r2SCAN+rVV10 gives cerussite (lead carbonate) in Pnma a net magnetic moment of 0.00 μB/atom.
hybrid DFT (HSE06) gives FOTm in R-3m (remark: 4f levels left out) a calculated band gap of 7.03 eV.
hybrid DFT (HSE06) gives barium tungstate in P6<sub>2</sub>22 a calculated band gap of 6.32 eV.
DFT (r2SCAN) gives FeGa<sub>2</sub>Mn<sub>5</sub> in P-4m2 a net magnetic moment of 0.37 μB/atom.
DFT (PBE) predicts that calcium fluoroberyllate in I4<sub>1</sub>/amd has a formation energy of -3.61 eV/atom.
HSEsol predicts that double perovskite Br<sub>6</sub>Cs<sub>2</sub>InSb has a calculated least direct gap of 0.34 eV, a density of 4.21 g/cm³ and an energy above competing phases of 96 meV/atom.
r2SCAN+D3 predicts that alpha-As<sub>2</sub>BaZn<sub>2</sub> in Pnma has a formation energy of -0.84 eV/atom.
DFT (r2SCAN) predicts that Ga<sub>3</sub>Ta in I4/mmm has a density of 10.41 g/cm³, a cohesive energy of 4.32 eV/atom and a states at Fermi level of 0.16 per eV per atom.
r2SCAN+rVV10 predicts that Al<sub>3</sub>BO<sub>6</sub> in P-3 has a bulk modulus of 108 GPa.
r2SCAN+rVV10 gives HgFe2Se4 in Pc a volume of 24.7 Å³/atom.
DFT (PBE) gives B<sub>3</sub>Cr<sub>5</sub> in I4/mcm a formation energy of -0.42 eV/atom. As measured, it has a formation enthalpy of -248.9 kJ/mol (tetragonal, 298 K).
DFT (r2SCAN) predicts that Pt<sub>2</sub>RhSi in C2/m has a bulk modulus of 228 GPa.